Simulation summary

We ran r²SCAN on Si at the fcc Cu Σ5 (210)[001] symmetric tilt GB (most favorable interstitial site, 1 solute per 0.86 nm² of boundary) (remark: this method missed its lab check) and found that its segregation energy from a substitutional site in bulk Cu (negative if bound) is -0.17 eV.